Computed values

formula	space group	case	theory	remark	result
low-density a-InGaZnO₄ model with ρ = 5.53 g·cm⁻³	-	O atom (bonded to 1 In and 2 Ga; 3.09 Å from the defect) (the lower in coupling of 2 such) at an O vacancy with one H 2.7 Å away (charge -1; as H on metal; the missing O was bonded to 1 Ga and 2 Zn; the metals nearest to the vacant site are Ga at 1.4 Å, Zn at 1.8 Å, Ga at 2.9 Å, Zn at 3.4 Å and Ga at 3.7 Å)	HSE06 on r²SCAN geometries	such values missed their lab check; a learned potential made the glass; metals trap two of the electrons, and in HSE06 such forms are almost never as stable as charge +1	quadrupole coupling C_Q of ¹⁷O 5.41 MHz
amorphous Ga₂O₃	-	O atom (bonded to 3 Ga; 3.63 Å from the defect) at interstitial H (charge -1; as a hydroxyl; nearest metals Ga at 2.3 Å, Ga at 2.3 Å, Ga at 2.4 Å, Ga at 2.5 Å and Ga at 2.9 Å)	DFT-r2SCAN	such values missed their lab check; a learned potential made the glass; metals trap two of the electrons; includes a lasting rearrangement of the glass	quadrupole coupling C_Q of ¹⁷O 5.60 MHz; field-gradient asymmetry η 0.25
zinc-blende GaAs	F4̄3m, cubic	Ti at the Ga position (Ti_Ga), charge -1, spin 1, about Td symmetry, nucleus: Ti with 4 As at 2.54 Å, part of the defect and with the most spin	PBEsol on HSE06 geometries	transition-metal guests' couplings missed their lab check; much of the isotropic part may be the PAW potential's error; the orbital term is left out, and may be large	isotropic ⁴⁷Ti hyperfine coupling a 13.2 MHz
WCl5 adsorbed on fluorinated bixbyite In2O3(111), with 3.4 bridging F per nm²	-	coverage 0.56 per nm², intact	RPBE-D3//r²SCAN+rVV10	not checked against measurements; partly dissociated, with a bond stretched by over 18%; the gap nearly closes, so it's sensitive to the cell and method; a bond of the surface opens	adsorption energy (negative if bound) -2.59 eV
diffusion of the pair of substitutional Si and a vacancy on Ni sites along the Σ5 (210)[001] symmetric tilt grain boundary in CsCl-type NiAl	-	-	DFT-PBEsol	not checked against measurements; the defect's lowest form includes an antisite, and might come apart	segregation energy from the same defect in bulk NiAl (negative if bound) -1.42 eV
SiO₂ on InGaZnO₄ (both amorphous, model 2)	-	O atom (bonded to 1 Zn at 1.91 Å and 2 In at 2.10 to 2.23 Å; 2.7 Å from the defect's centre; 1.5 Å into the amorphous InGaZnO4 from the interface) at Cu on Ga's site with added H (charge 0; spin moment 1 μB; 3.6 Å into the amorphous InGaZnO4 from the interface) in a stack	r²SCAN ΔSCF on HSE06 geometries	atoms' shifts narrowly missed their lab check; one small model of the interface; the mean of any spin-split line; a lower structure may be missing	core-level O 1s binding-energy shift (relative to the same atom without the defect) -0.62 eV
clean GaSb(110) surface	-	reaction SiH4(g) → SiH3* + H* (dissociative adsorption; SiH3 goes to the Ga atom and H to the Sb atom) at two bonded surface atoms (bare Ga and bare Sb), A = 1.58 nm² per surface cell	transition-state theory on RPBE//r²SCAN+rVV10	r2SCAN+rVV10 missed its lab check on barriers	log10 of the rate of crossing the barrier in s⁻¹ (from the gas at 1 Torr, per free site, 400 °C) -6.2; log10 of the rate of crossing the barrier in s⁻¹ (from the gas at 1 Torr, per free site, 550 °C) -4.4; log10 of the rate of crossing the barrier in s⁻¹ (from the gas at 1 Torr, per free site, 700 °C) -3.1
elementary step Al(CH₃)I* → AlI* + CH₃* over Al/Cu-terminated η2-CuAl(001) with lattice axes ordered b < c < a	-	-	optB88-vdW//rev-vdW-DF2	this method puts whole depositions too far uphill	reaction energy (each species adsorbed separately) -0.10 eV
Al(CH₃)₃ on Al-terminated Al₃Ti(110) with a preadsorbed CH₃ density of 8.6 × 10¹⁴ cm⁻²	-	in-plane cell area 1.4 nm²	RPBE//rev-vdW-DF2	the same calculation in rev-vdW-DF2 missed its lab check on clean surfaces; the surface itself rearranges; the layer rearranges into a lower form than its reference; an adsorbed state may be short-lived; it may split as it lands; the layer has a lower arrangement that the search missed; the layer is metastable; it binds differently on the clean surface	change in adsorption energy from the clean surface (positive if weaker) 0.19 eV
a P vacancy near the interface of HfO2 on In-terminated InP(001)	-	2.0 Å into the InP from interface 2, the lower cation-terminated (001) face of InP against HfO2, at a site bonded to 4 In	DFT-HSE06	one site in one model; one charge is only metastable; the defect moves or rebonds away from this site; not converged with the cell's size; this method missed its lab check; includes rebonding	vertical level above valence band of InP (charge -2 to -3) 2.09 eV; relaxation energy after the vertical transition (charge -2 to -3) 0.52 eV; vertical level above valence band of InP (charge -3 to -2) 0.87 eV; relaxation energy after the vertical transition (charge -3 to -2) 0.71 eV; mass-weighted displacement ΔQ between the charge states (-2/-3) 27.1 amu^½ Å
the reaction Ir(CH2CHCH2)3* → Ir(CH2CHCH2)2* + CH2CHCH2* on Ir(111) precovered with 3.7 CH3C per nm²	-	1.61 nm² cell	harmonic transition-state theory on optB88-vdW//rev-vdW-DF2	the same calculation in rev-vdW-DF2 missed its lab check on clean surfaces' barriers	log10 of the forward rate constant in s⁻¹ (200 °C) 1.3; log10 of the forward rate constant in s⁻¹ (300 °C) 3.4; log10 of the forward rate constant in s⁻¹ (400 °C) 4.8; log10 of the backward rate constant in s⁻¹ (300 °C, per site at unit coverages) -18.9; log10 of the reaction probability per collision from the gas (300 °C, if the layer doesn't block it) -6.8
amorphous gallium zinc oxide with an atomic Ga:Zn ratio of 5:1	-	O atom (neighbours Ga at 1.84 Å (which has 4 O), Ga at 1.85 Å (4 O), Zn at 2.10 Å (4 O)), undefected host, quenched structure no. 2, broadening width 1 eV, energies corrected to reproduce the experimental peak in ZnO	r²SCAN with a full core hole	not checked against measurements; a learned potential made the glass	peak cross-section of the O K-edge absorption (1st of 3 peaks) 1.28 Mb; peak cross-section of the O K-edge absorption (2nd of 3 peaks) 0.90 Mb; peak cross-section of the O K-edge absorption (3rd of 3 peaks) 0.40 Mb
SiC	F-43m	in biaxial tension in (100), equal strains in the plane, free along its normal	DFT-PBEsol	not checked against measurements	ideal biaxial strength (first peak of the true stress) 50.7 GPa; engineering biaxial strain at the peak stress 26 %
2H-AlN	-	Na at the Al position (Na_Al), total magnetic moment 1 μB for q = -1 and 0 μB for q = -2	DD-r²SCAN	-	mass-weighted displacement ΔQ between the charge states (-1/-2) 1.19 amu^½ Å; largest displacement of an atom between the charge states (-1/-2) 0.13 Å
diamond (C)	-	substitutional Be (Be_C), charge 0, spin 1, about Cs symmetry, nucleus: C with 4 C at 1.53 to 1.55 Å, 2.41 Å from the atom with the most spin, mean of 6 alike	DFT-HSE06	-	isotropic ¹³C hyperfine coupling a 9.51 MHz; axial ¹³C hyperfine coupling b (A∥ = a + 2b) 2.77 MHz; net spin on the atom (in its Voronoi cell) 0.039 electrons; net s spin on the atom (in its PAW sphere) 0.003 electrons; net p spin on the atom (in its PAW sphere) 0.028 electrons
In-Ga-Zn oxide (amorphous, 5:1:6 metal atomic ratio)	-	O atom (bonded to 2 In and 2 Zn; 3.13 Å from the defect) at an O vacancy with one H 2.7 Å away (charge -1; as H on metal; the missing O was bonded to 2 In and 2 Zn; the metals nearest to the vacant site are In at 1.7 Å, Zn at 1.9 Å, In at 2.0 Å, Zn at 2.7 Å and Ga at 3.6 Å)	DFT-r2SCAN	not checked against measurements; a learned potential made the glass; it may ionize in a larger cell; metals trap two of the electrons, and in HSE06 such forms are almost never as stable as charge +1; without the cell's charged background, about 0.2 eV higher per unit of positive charge; with the core hole its sign may differ	initial-state O 1s binding-energy shift (relative to its element's mean in the defect-free film) 0.10 eV; initial-state O 1s binding-energy shift (relative to the same atom without the defect) 0.06 eV